Simulation summary

Task: estimate the PBE result for hexagonal MoSb [P-6m2].
Answer: volume 20 Å³ per atom